r2SCAN predicts that MnAl3 (I4/mmm) has a net moment of 0.00 μB per atom.
r2SCAN gives RhV₂ (#12) a net moment of 0.00 μB per atom.
r2SCAN gives Pd₂Ni₃Fe₂ (#12) a net moment of 1.29 μB per atom.
r2SCAN+U predicts that Cr₁₀Ni₃O₁₈ (#147) has a net moment of 0.00 μB per atom.
r2SCAN gives MnLi₂NaH₆ (#146) a net moment of 0.20 μB per atom.
r2SCAN gives Ti₁₃Zr₃ (#38) a net moment of 0.00 μB per atom.
r2SCAN predicts that barium cuprate (#123) has a net moment of 0.00 μB per atom.
r2SCAN gives Co2FeRhSe6 (R3) a net moment of 0.08 μB per atom.